First-principles data

DFT-LDA gives neutral scandium on the aluminum site (Sc<sub>Al</sub>) in Sc<sub>3</sub>AlN<sub>4</sub> [P2/m, no. 10] (supercell size: 32 atoms) a calculated highest occupied to lowest unoccupied eigenvalue gap of 0.039 eV.

WC gives In<sub>2</sub>GaSb<sub>3</sub> [P3m1, no. 156] a calculated highest occupied to lowest unoccupied eigenvalue gap of 0.000 eV.

RS-DDH predicts that a neutral hydrogen interstitial (H<sub>i</sub>) in LiSrCrF<sub>6</sub> [P312, no. 149] (supercell size: 27 atoms) has a calculated highest occupied to lowest unoccupied eigenvalue gap of 5.722 eV, a cell spin magnetic moment of 10 μ_B and a largest local magnetic moment (spin contribution) of 3.708 μ_B.

r2SCAN+rVV10 gives an iron substitutional on tin (Fe<sub>Sn</sub>) in NaCl-type tin(II) selenide (site fraction 1/16) a calculated highest occupied to lowest unoccupied eigenvalue gap of 0.000 eV.